Calculated properties

LDA predicts that TaCrAlC (space group P-3m1) (at 15 GPa) has a computed band gap of 0.00 eV.
PBE gives HfZrO<sub>4</sub> (space group Pmmn) (+1% uniaxial strain along [100]) a computed band gap of 4.16 eV.